DFT results

[r²SCAN] Sr2ScAlO5 (strontium scandium aluminum oxide) (space group Cmc2_1, orthorhombic), at 600 K: phonon frequency at 50% of cumulative κ_lat (grain size 100 nm) = 99 cm⁻¹, phonon frequency at 90% of cumulative κ_lat (grain size 100 nm) = 433 cm⁻¹
[r²SCAN] Ba2YbSbO6 (space group Fm-3m, cubic), at 300 K: phonon frequency at 50% of cumulative κ_lat (grain size 100 nm) = 110 cm⁻¹, phonon frequency at 90% of cumulative κ_lat (grain size 100 nm) = 195 cm⁻¹